First-principles data

Formula; Symmetry; Case; Method; Remark; Result
(101) Y5Pd4In surface; P4/mmm; 10.3 Å thick; r²SCAN; doubtful: the cells may differ in a second way, such as a distortion that only some of them made, so their differences needn't come from the stated change; work function Φ 3.61 eV
RhPd4; R-3m; -; PET-OMat-S (machine-learned potential); -; atomic volume 15.0 Å^3/atom
MgLaNi2P2; P-3m1; -; PBEsol+DMFT; -; "largest persistent d-electron local moment in the paramagnet 0.068 Bohr magnetons; instantaneous d-shell moment (maximum over sites) 0.950 Bohr magnetons"
(11-20) Rh4Co surface; R-3m; 4.0 Å thick; r²SCAN; -; "electronic DOS in a window of about ±0.2 eV centered on the Fermi energy 1.301 states/eV per atom; spin polarization ratio near the Fermi energy -3.40 %; maximum local spin moment 2.251 Bohr magnetons"